First-principles data

An O atom (bonded to 1 In and 2 Ga at 1.83 to 2.17 Å) in amorphous InGaZnO4 (cooled at 270 K/ps) (defect-free, quenched sample 6) was studied in DFT-r2SCAN (remark: such values missed their lab check; a learned potential made the glass), where its ¹⁷O quadrupolar coupling constant C_Q equals 4.43 MHz and its electric-field-gradient (EFG) asymmetry η equals 0.55.